Simulation summary

## indium aluminum phosphide InAl3P4 (P-43m, cubic), Co_In, an ordered alloy
DFT-HSE06 results
remark: less sure for a partly filled d or f shell; the host's gap may be too narrow; this method missed its lab check
(0/-) charge transition level above the VBM: 0.30 eV
(0/-) charge transition level below the CBM: 2.10 eV

## the gas-phase ligand exchange Si(CH3)4 + GeH4 → SiH(CH3)3 + GeH3CH3
CCSD(T)//ωB97X-D3(BJ) results
remark: not checked against measurements
enthalpy of reaction at 298 K: 16.2 kJ mol⁻¹

## single Pd adatom on bare CoSi2(111), ending in a Si-Co-Si trilayer
r²SCAN+rVV10 results
remark: this method missed its lab check on barriers
E_d (hopping, easiest direction): 1.161 eV

## 4H-carborundum (P6_3mc, hexagonal), O_C–V_C pair, on the hexagonal site of C and the quasi-cubic site of C, net spin 0 μB at charge 0 and 1 μB at charge -1, in a metastable form at charge 0
HISS results
remark: such values missed their lab check
Franck–Condon relaxation energy in charge state 0 after a vertical transition from charge state -1: 0.43 eV
Huang–Rhys factor in charge state 0, starting from the geometry of charge state -1: 7.3
effective phonon energy at charge 0, 0/-1 configuration coordinate: 52 meV
Franck–Condon relaxation energy in charge state -1 after a vertical transition from charge state 0: 0.37 eV
Huang–Rhys factor in charge state -1, starting from the geometry of charge state 0: 6.7
effective phonon energy at charge -1, 0/-1 configuration coordinate: 48 meV